| crystal | system | theory | remark | N–N distance at the transition state (breaking bond) [angstrom] | absolute value of the transition-state imaginary frequency, frozen slab [cm⁻¹] | net Bader charge of the adsorbate at the transition state [e] | change in forward activation energy on including zero-point energy [eV] |
|---|---|---|---|---|---|---|---|
| the reaction NH2N* → NH2* + N* on Pt(111) | - | rev-vdW-DF2 | - | 2.29 | 306 | -0.55 | -0.08 |
| surface reaction N₂H₄(ads) → 2 NH₂(ads) on Rh(111) with 1.3 preadsorbed Cp ligands per nm² | surface cell area 1.57 nm² | rev-vdW-DF2 | - | 1.97 | 279 | -0.09 | -0.11 |
| N2H4* decomposition to 2 NH2* on the acetylacetonate-covered Ir(111) surface (3.1 ligands/nm²) | 1.61 nm² cell, acac: acetylacetonate | rev-vdW-DF2 | the layer has a lower arrangement that the search missed; the search may have missed a lower arrangement of the layer | 2.05 | 242 | -0.01 | -0.13 |